Simulation summary

| Compound | System | Method | Remark | Result |
|---|---|---|---|---|
| amorphous SiO2 surface with OH at an areal density of 4.1 nm⁻² | surface O atom (bonded to H and Si, and to Al of the adsorbate; donating an H bond to O; 0.1 Å below the adsorbate-free surface's top heavy atom) beside intact adsorbed AlMe2Cl, coverage 0.69 per nm² | r2SCAN on r2SCAN+rVV10 geometries | one small patch, and a learned potential made the glass; the surface is metastable, as it has a lower form | ground-state Bader charge of O -1.58 e; O Bader charge (core-hole state, incl. hole charge) -0.93 e |
| amorphous InGaZnO4 with 6.9 OH per nm² | surface O atom (bonded to 2 Zn, and to B of the adsorbate; accepting an H bond from O; 1.2 Å below the adsorbate-free surface's top heavy atom) beside intact adsorbed BCl3, coverage 0.86 per nm² | r2SCAN on r2SCAN+rVV10 geometries | one small patch, and a learned potential made the glass; the surface is metastable, as it has a lower form; a bond of the surface opens | ground-state Bader charge of O -1.48 e; O Bader charge (core-hole state, incl. hole charge) -0.89 e |
| amorphous Al2O3 surface with OH at an areal density of 7.2 nm⁻² | O atom (bonded to H and C; accepting an H bond from O, donating an H bond to O) of intact adsorbed tBuCOOH, coverage 0.90 per nm² | r2SCAN on r2SCAN+rVV10 geometries | one small patch, and a learned potential made the glass; the surface is metastable, as it has a lower form | ground-state Bader charge of O -1.26 e; O Bader charge (core-hole state, incl. hole charge) -0.75 e; number of electrons gained by the adsorbate on core-hole formation from Bader analysis, which overestimates the charge transfer 0.13 |
| O-covered Mo(110) (0.50 ML, threefold sites, 2×1) | O atom (in C4H10AlO; bonded to C and Al, and to Mo of the surface) of reacted AlMe2(OiPr) (split into C4H10AlO (on Mo and O) and CH3 (on Mo)), coverage 0.89 per nm² | r2SCAN on r2SCAN+rVV10 geometries | other products may be lower | ground-state Bader charge of O -1.35 e; O Bader charge (core-hole state, incl. hole charge) -0.82 e; number of electrons gained by the adsorbate on core-hole formation from Bader analysis, which overestimates the charge transfer 0.36 |
| (-111)-oriented monoclinic HfO2 after surface hydroxylation (2.3 × 10¹⁴ terminal and 2.3 × 10¹⁴ bridging OH groups/cm²) | surface O atom (bonded to 3 Hf, and to Si of the adsorbate; 0.9 Å below the adsorbate-free surface's top heavy atom) beside reacted Si2Cl6 (split into Cl5Si2 (on Hf and O) and Cl (on Hf)), coverage 0.76 per nm² | r2SCAN on r2SCAN+rVV10 geometries | other products may be lower | ground-state Bader charge of O -1.49 e; O Bader charge (core-hole state, incl. hole charge) -0.91 e |
| GaAs (110) face with all top gallium sites singly occupied by OH and all top arsenic sites singly occupied by hydrogen | surface O atom (bonded to H and Ga, and to Hf of the adsorbate; level with the adsorbate-free surface's top heavy atom) beside the adsorbed product of the step O-H* + HfCl4 → O-HfCl3* + HCl, coverage 0.74 per nm² | r2SCAN on r2SCAN+rVV10 geometries | the surface is metastable, as it has a lower form; the product may have lower forms | ground-state Bader charge of O -1.28 e; O Bader charge (core-hole state, incl. hole charge) -0.84 e |
| Si(111), with one CH3 on each top Si atom | O atom (in H2O, which has no bond to the surface; bonded to 2 H) of reacted H2O2 (split into H2O (with no bond to the surface) and O (on Si)), coverage 0.87 per nm² | r2SCAN on r2SCAN+rVV10 geometries | other products may be lower; less sure, as electrons probably drifted into a level that the hole pulls down | O Bader charge (core-hole state, incl. hole charge) -0.78 e; number of electrons gained by the adsorbate on core-hole formation from Bader analysis, which overestimates the charge transfer 0.13 |
| adsorbate-free Rh (111) facet | O atom (bonded to H and C, and to Rh of the surface) of intact adsorbed CF3COOH, coverage 1.01 per nm² | r2SCAN on r2SCAN+rVV10 geometries | - | ground-state Bader charge of O -1.09 e; O Bader charge (core-hole state, incl. hole charge) -0.78 e; number of electrons gained by the adsorbate on core-hole formation from Bader analysis, which overestimates the charge transfer 0.59 |
| O(2×2)/Ru(0001) surface with hcp-site O at 1/4 ML coverage | O atom (in O2Ru; bonded to Ru, and to Ru of the surface) of reacted RuO4 (split into O2Ru (on Ru) and 2 × O (on Ru)), coverage 0.99 per nm² | r2SCAN on r2SCAN+rVV10 geometries | other products may be lower | ground-state Bader charge of O -0.78 e; O Bader charge (core-hole state, incl. hole charge) -0.60 e; number of electrons gained by the adsorbate on core-hole formation from Bader analysis, which overestimates the charge transfer 0.87 |
| clean c-TaN(100) with a distorted structure | O atom (bonded to C, and to Ta of the surface; accepting an H bond from O) of intact adsorbed acetylacetone (enol), coverage 0.65 per nm² | r2SCAN on r2SCAN+rVV10 geometries | the thin slab distorts; the surface is metastable, as it has a lower form; at best metastable, as a reacted form is lower | ground-state Bader charge of O -1.24 e; O Bader charge (core-hole state, incl. hole charge) -0.75 e; number of electrons gained by the adsorbate on core-hole formation from Bader analysis, which overestimates the charge transfer 0.50 |
| wurtzite ZnO | pair made of Si at the Zn position and Li at the Zn position, charge +1 | DFT (r2SCAN) | - | net Bader charge of one oxygen atom located 1.1 Å from the centre of the defect -1.51 e; net Bader charge of one oxygen atom located 2.0 Å from the centre of the defect -1.49 e; ⟨q_Bader⟩ over 2 O atoms at 2.5 Å from the defect centre -1.29 e; ⟨q_Bader⟩ over 3 Zn atoms at 2.8 Å from the defect centre 1.28 e; ⟨q_Bader⟩ over 2 O atoms at 2.9 Å from the defect centre -1.49 e; net Bader charge of one oxygen atom located 3.4 Å from the centre of the defect -1.29 e |
| bare C54-TiSi2(001) | O atom (bonded to H and C, and to Ti of the surface) of intact adsorbed CF3COOH, coverage 0.64 per nm² | r2SCAN on r2SCAN+rVV10 geometries | the thin slab distorts; the surface is metastable, as it has a lower form | ground-state Bader charge of O -1.19 e; O Bader charge (core-hole state, incl. hole charge) -0.84 e; number of electrons gained by the adsorbate on core-hole formation from Bader analysis, which overestimates the charge transfer 0.47 |